1. low-density amorphous InGaZnO₄ (5.24 g/cm³), Zn atom (with a share of the trapped electrons; neighbours O at 1.92, 1.93 and 2.37 Å; nearest metal Ga at 2.41 Å; 1.9 Å from the defect) at an O vacancy (charge 0; the missing O was bonded to 2 Ga and 1 Zn; nearest metals Ga at 1.7 Å, Ga at 1.8 Å, Zn at 1.9 Å, Zn at 2.9 Å and Zn at 3.6 Å): r²SCAN (remark: not checked against measurements; a learned potential made the glass; with the core hole its sign may differ) initial-state Zn 1s core-level binding energy shift relative to the Zn average in the defect-free film 0.43 eV, initial-state chemical shift of the Zn 1s XPS binding energy from the same atom's defect-free value 0.56 eV
2. Ti5Si3 in P63/mcm, Ni migration by the vacancy mechanism, on Ti's site, paired with a vacancy of Ti, rich limits set by the pure elements or spontaneous vacancies, ignoring other compounds: PBEsol on r2SCAN geometries (remark: the same calculation in r2SCAN missed its lab check; a lower electronic state may exist; diffusion in real samples may be far faster) Ti-rich activation energy for diffusion via equilibrium vacancies 5.41 eV, Si-rich activation energy for diffusion via equilibrium vacancies 4.07 eV
3. substitutional Ni on Al sites at the NiAl(110)/3C-SiC(111) interface (Si-terminated SiC), substituting on the most compressed Al site, one antisite atom per 1.16 nm², matched at 10:14 surface cells, rotated by 10.9°, SiC strained by 1.4% and -0.6%: r²SCAN (remark: not checked against measurements; an idealized interface, with no sites tried inside the SiC) solute binding energy relative to a substitutional site in bulk NiAl, negative if bound 0.03 eV
4. CaTiO₃ perovskite, (001) film at +2% biaxial strain, space group Pmn21, pseudocubic axes a ≤ b: PBEsol on r2SCAN+rVV10 geometries (remark: not checked against measurements) average BEC of O along a -2.89 e, bb component of the Born effective charge tensor averaged over O sites -2.89 e, average Born effective charge of O along the c axis -3.09 e
5. MeCHO adsorbed on Mo(110), with half a layer of O in threefold hollows (2×1), coverage 0.89 × 10¹⁴ cm⁻², molecular state: rev-vdW-DF2 (remark: not checked against measurements) E_slab+ads − E_slab − E_ads,free -1.34 eV
6. a-InZnO (In:Zn = 1:2), O atom (bonded to 4 Zn; 3.82 Å from the defect) at interstitial H (charge -1; as a hydroxyl; nearest metals Zn at 2.3 Å, Zn at 2.6 Å, Zn at 2.6 Å, Zn at 2.6 Å and Zn at 2.7 Å): LAK on r2SCAN geometries (remark: such values missed their lab check; a learned potential made the glass; it may ionize in a larger cell; metals trap two of the electrons, and in HSE06 such forms are almost never as stable as charge +1) electric quadrupole coupling constant C_Q of the O-17 nucleus 1.85 MHz
7. a free-standing (101) film of 8 cation layers cut from polar orthorhombic (Pca21) HfO2, polar axis c, with 3 × (O replaced by 2 F) on each face per 36 Å² cell: r2SCAN+rVV10 (remark: not checked against measurements; it may have no barrier to the lower form; only metastable) mean Bader charge of the cations in cation layer 1 from the face the polarization points toward 2.69 e, mean Bader charge of the cations in cation layer 2 from the face the polarization points toward 2.70 e, mean Bader charge of the cations in cation layer 3 from the face the polarization points toward 2.66 e, mean Bader charge of the cations in cation layer 4 from the face the polarization points toward 2.66 e, mean Bader charge of the cations in cation layer 5 from the face the polarization points toward 2.66 e, mean Bader charge of the cations in cation layer 6 from the face the polarization points toward 2.68 e
8. MeNH2 adsorbed on hydroxylated monoclinic ZrO2(-111), with 4.5 bridging OH per nm², coverage 0.75 × 10¹⁴ cm⁻², molecular state: r2SCAN+rVV10 (remark: a bond of the surface opens) shortest N-Zr bond length between adsorbate and surface 2.37 Å, min. d(H···O), H-bond with the adsorbed molecule's N-H as the donor 1.87 Å, maximum change in N–H bond length upon adsorption 0.020 Å, maximum change in C–H bond length upon adsorption -0.010 Å, maximum change in C–N bond length upon adsorption 0.008 Å
9. SiO₂(101) surface (α-cristobalite) bearing 4.9 OH/nm² as single silanols, reaction O-H* + BCl3 → O-BCl2* + HCl (first ligand exchange), periodic surface cell, 1.63 nm²: HSE06-D3(BJ)//r2SCAN+rVV10 (remark: r2SCAN+rVV10 missed its lab check on barriers; a lower path may exist; other bonds change too) apparent barrier referenced to separated reactants -0.35 eV, Ea,rev (from adsorbed products) 0.76 eV
10. single gas-phase pair of neutral P and Ar atoms, lowest state found, impact parameter b = 0, vs. Ecm: scalar-relativistic MP2 (remark: not checked against measurements) minimum approach distance at an energy of 1 eV 2.469 Å, minimum approach distance at an energy of 3 eV 1.973 Å, minimum approach distance at an energy of 10 eV 1.520 Å, minimum approach distance at an energy of 30 eV 1.240 Å, minimum approach distance at an energy of 100 eV 0.955 Å, minimum approach distance at an energy of 300 eV 0.669 Å
11. the gas-phase reaction [GaF3]2 → 2 GaF3: a collision-limit estimate on CCSD(T)//PBE0-D3(BJ) (remark: not checked against measurements) maximum possible log10 k∞ at 200 °C, k∞ in s⁻¹ -0.9, maximum possible log10 k∞ at 300 °C, k∞ in s⁻¹ 2.4, maximum possible log10 k∞ at 400 °C, k∞ in s⁻¹ 4.7
12. interstitial O in a non-crystalline In-Ga-Zn mixed oxide (In:Ga:Zn = 2:1:2 by moles of metal), charge -2, as an oxide ion, with O bonded to Ga at 2.02 Å, Zn at 2.12 Å, In at 2.14 Å, In at 2.29 Å: r²SCAN (remark: a learned potential made the glass) highest local vibrational mode frequency of the defect (harmonic, frozen host) 518 cm^-1, Bader charge q_Bader of that O -1.31 e
13. Mg2Rh in I4/mmm: RPBE + Boltzmann transport (remark: the same calculation in r2SCAN missed its lab check) ρa(373 K), phonon-limited 9.61 μΩ cm, c-axis phonon-limited resistivity at 373 K 6.94 μΩ cm, phonon-limited electrical resistivity at 373 K, averaged over directions 8.52 μΩ cm
14. pentamolybdenum trisilicide (Mo₅Si₃) in I4/mcm, (101) surface, outer planes as cut: Mo/Si/Mo/MoSi at depths of 0.0/0.4/0.6/0.8 Å, axes: 9.7 × 9.7 × 4.9 Å: RPBE//rev-vdW-DF2 (remark: not checked against measurements) γ_surf 2.11 J/m^2
15. a single Co adatom on one layer of pseudomorphic Nb on Ta(110): transition-state theory on RPBE with r2SCAN+rVV10's prefactor (remark: not checked against measurements; functionals disagree on its spin; the added element's arrangement is assumed) per-path rate constant for hopping in the lowest-barrier direction at 25 °C 140000 s⁻¹, per-path rate constant for hopping in the lowest-barrier direction at 100 °C 3.6e+06 s⁻¹, per-path rate constant for hopping in the lowest-barrier direction at 250 °C 1.5e+08 s⁻¹, per-path rate constant for hopping in the lowest-barrier direction at 400 °C 1.2e+09 s⁻¹
16. ZnMe2 adsorbed on fluorinated α-Al2O3(0001), with 15.3 bridging F per nm², coverage 0.73 × 10¹⁴ cm⁻², molecular state: rev-vdW-DF2//r2SCAN+rVV10 (remark: not checked against measurements) E_slab+ads − E_slab − E_ads,free -0.23 eV
17. clean Cu(111), C atom (bonded to 3 H and C) of intact adsorbed BuNH2, adsorbed at an areal density of 1.14/nm²: r2SCAN+rVV10 smallest bond length d(C–H) 1.09 Å, largest bond length d(C–H) 1.10 Å, C–C bond length 1.52 Å, vertical distance above the highest heavy atom of the adsorbate-free surface 3.7 Å
18. gas-phase reaction Lu(NH2)3 → Lu(NH2)2 + NH2: ωB97M-V//PBE0-D3(BJ) (remark: not checked against measurements) bond dissociation enthalpy (BDE) at 298 K 408.9 kJ mol⁻¹, Gibbs free energy of reaction at 298 K and 1 bar 359 kJ mol⁻¹, Gibbs free energy of reaction at 500 K and 1 bar 325 kJ mol⁻¹, Gibbs free energy of reaction at 700 K and 1 bar 291 kJ mol⁻¹
19. zinc-blende Si₀.₅Ge₀.₅, Fe interstitial defect (Feᵢ), an ordered alloy, charge 0, spin 1, about Td symmetry, nucleus: Si with 4 Ge at 2.40 to 2.42 Å and 1 Fe at 2.42 Å, 2.42 Å from the atom with the most spin, mean of 4 alike: PBEsol on HSE06 geometries (remark: the isotropic part lacks core polarization) isotropic hyperfine constant a(²⁹Si) 5.75 MHz, b(²⁹Si) (A∥ = a + 2b) 1.74 MHz
20. aluminum nitride (AlN), N-on-Al antisite (NAl), charge +3, spin 1/2, about Cs symmetry, nucleus: Al with 4 N at 1.88 to 1.91 Å, 4.77 Å from the atom with the most spin, mean of 2 alike: DD-PBE0 on HSE06 geometries (remark: the isotropic part lacks core polarization) a_iso(²⁷Al) 1.12 MHz, axial part b of the aluminum-27 hyperfine interaction (A∥ = A_iso + 2b) 0.22 MHz
21. gas-phase dissociative ionization e⁻ + MoO2EtCl → MoO2Et⁺ + Cl + 2 e⁻: CCSD(T)//ωB97X-D3(BJ) (remark: not checked against measurements; some of this molecule's thresholds have a large triples correction) thermodynamic threshold energy at 0 K 12.47 eV
22. O vacancy filled by one H in amorphous In-Sn-Zn oxide, In:Sn:Zn atomic ratio 3:1:2: r²SCAN (remark: a learned potential made the glass; not checked against measurements; leaves out levels buried in the valence band; some of its traps are shallow in r2SCAN, and may ionise in a larger cell) σ(occupied KS defect level) over sites, q = -1 0.21 eV
23. gallium(III) nitride (GaN), Li incorporated on the Ga sublattice (LiGa), total spin moment of 2 μB in the 0 charge state and 1 μB in the -1 charge state: r²SCAN (remark: from an extrapolated curve; such values missed their lab check) E(q = 0, Req of q = -1) − E(q = 0, Req of q = 0) 0.22 eV, electron–phonon coupling strength (Huang–Rhys factor) in charge state 0, from the geometry of charge state -1 4.6
24. O₂CH⁻ formation via Fe atom loss upon electron attachment to gas-phase Fe(O₂CH): PBE0-D3(BJ)//ωB97X-D3(BJ) (remark: not checked against measurements; a ground state's spin is unsure) thermodynamic threshold energy at 0 K 0.42 eV